DFT results

m-HfO2, substitutional C on the O site paired with a Cu interstitial (C_O–Cu_i), charge 0, at a 4-fold site of O, C1 symmetry, atom: the defect's C, with 1 Cu, 4 Hf and 4 O as neighbours
functional: r²SCAN
Einstein frequency along the stiffest axis (all other atoms fixed): 776 cm⁻¹
single-atom vibrational frequency along the axis of intermediate stiffness with all other atoms frozen: 657 cm⁻¹
Einstein wavenumber along the softest principal axis (all other atoms fixed): 522 cm⁻¹

β-Si3N4, Si interstitial (Si_i), charge -3, C3h symmetry, atom: the defect's Si, with 3 Si and 3 N as neighbours
functional: HSE06 at r²SCAN's lattice
Einstein frequency along the stiffest axis (all other atoms fixed): 454 cm⁻¹

alpha-quartz SiO2 (space group P3221), substitutional N on the O site paired with substitutional Zr on the Si site (N_O–Zr_Si), charge +1, C1 symmetry, atom: the defect's N, with 1 O, 1 Si and 1 Zr as neighbours
functional: HSE06 at r²SCAN's lattice
remark: the structure may be metastable in r2SCAN
Einstein frequency along the stiffest axis (all other atoms fixed): 927 cm⁻¹

4H-SiC, C on the Si site paired with a H interstitial (C_Si–H_i), 4H polytype, charge 0, Cs symmetry, atom: the defect's H, with 1 C as neighbours
functional: r²SCAN
Einstein frequency along the stiffest axis (all other atoms fixed): 2717 cm⁻¹
single-atom vibrational frequency along the axis of intermediate stiffness with all other atoms frozen: 951 cm⁻¹
Einstein wavenumber along the softest principal axis (all other atoms fixed): 930 cm⁻¹

Si-I, substitutional N paired with substitutional S (N_Si–S_Si), charge +1, C3v symmetry, atom: the defect's N, with 3 Si as neighbours
functional: r²SCAN
Einstein frequency along the stiffest axis (all other atoms fixed): 616 cm⁻¹
single-atom vibrational frequency along the axis of intermediate stiffness with all other atoms frozen: 611 cm⁻¹
Einstein wavenumber along the softest principal axis (all other atoms fixed): 350 cm⁻¹